With binary-encounter-Bethe (BEB) theory on G0W0 levels//ωB97X-D3(BJ), we obtain for gaseous GeCp2 (name: bis(cyclopentadienyl)germanium) (remark: this method missed its lab check) a peak electron-impact total ionization cross section (TICS) of 29.0 Å².